* Si(110):H (1 H per top Si), etch step (*Si)(*SiH)2Si(OH) + HF(g) → (*Si)(*SiH)SiF(OH) + *SiH2 (HF breaking the Si-Si chain bond), 1.25 nm² cell: r²SCAN+rVV10 (remark: its k-points omit Γ, so the gap may be too wide) HOMO level of the slab before the etch step (E_vac = 0) -5.38 eV, E_LUMO (slab, before reaction, vs. vacuum) -3.31 eV
* OH-terminated SiO2(101) (α-cristobalite, single silanols, 4.9 OH nm⁻²), etch step (*O)3Si(SH) + HF(g) + H2O(g) → (*O)2SiF(SH) + *OH + H2O(g) (HF breaking the Si-O back bond, with H2O as the proton's relay), 1.63 nm² cell: r²SCAN+rVV10 HOMO level of the slab before the etch step (E_vac = 0) -7.30 eV, E_LUMO (slab, before reaction, vs. vacuum) -1.63 eV, position of the slab's highest occupied electronic level after the step and loss of any gaseous product (vacuum level set to zero) -7.39 eV, E_LUMO of the reacted slab (E_vac = 0, any gas product removed) -1.48 eV